DFT results

Au8 Bi1 In4 Sb3 (space group Fmm2, #42) was studied in r²SCAN, where its mean interatomic distance between antimony and its 6 nearest neighbouring atoms equals 2.868 Å.
the Au1 Co1 Na2 O4(010) surface (space group Amm2, #38) (d_slab = 3.6 Å) was studied in r²SCAN (remark: not the ground state), where its electron affinity equals 3.06 eV.
Within r²SCAN, PbSbO2Cl (space group Cmcm) is found to have a formation enthalpy of -1.45 eV per atom.
Within r2SCAN+D3(BJ)-ATM, the Al1 As2 In2 N1(11-20) surface (space group P3m1, #156) (d_slab = 5.9 Å) is found to have an electron affinity of 4.45 eV.
Within r2SCAN+SOC, a neutral Pt-on-Pd antisite in Pd2 Pt1 Sc1 (space group P4/mmm, #123) (simulation box of 32 atoms) is found to have an electronic density of states near the Fermi level (within about 0.4 eV) of 0.676 states/eV per atom.
Within r2SCAN+SOC, Sb-site As (site 1 of 3) in Bi1 S6 Sb3 (space group P2_1/m, #11) (16.7% As doping) is found to have a calculated max. energy gap near E_F of 0.814 eV and a calculated gap between the highest occupied and lowest unoccupied levels of 0.814 eV.
Within vdW-DF2, Cu1 Sc3 (space group Immm, #71) (remark: doubtful: it includes the strain energy of another functional's geometry) is found to have a formation enthalpy of -0.13 eV per atom.
the Co1 Sb2 Y1(100) surface (space group P4/nmm, #129) (d_slab = 8.5 Å) was studied in PBEsol+SOC, where its net magnetic moment μ equals 0.09 μB per atom.
A neutral Mo-site vacancy in Fe3 Hf2 Mo1 (space group R-3m, #166) (24-atom host supercell, chemical potentials taken from the elemental phases) was studied in GGA-PBEsol (remark: not the ground state), where its E_form equals 2.41 eV.
Within r²SCAN, a neutral O vacancy (next to 1 Nb and 1 Ti) in K3TiNb2O9 (space group P-3m1) (30-atom cell) is found to have an electronic density of states near the Fermi level (within about 0.4 eV) of 0.000 states/eV per atom.
Within PBEsol+D3, Ba1 Ca4 Te5 (space group C2/m, #12) (remark: doubtful: it includes the strain energy of another functional's geometry) is found to have a formation enthalpy of -1.74 eV per atom.
An atomically thin sheet of Bi4 Hf3 Ti1 (space group Pmmn, #59) (2-layer slab) was studied in r2SCAN+D3(BJ), where its energy of cleavage equals 0.55 J m-2.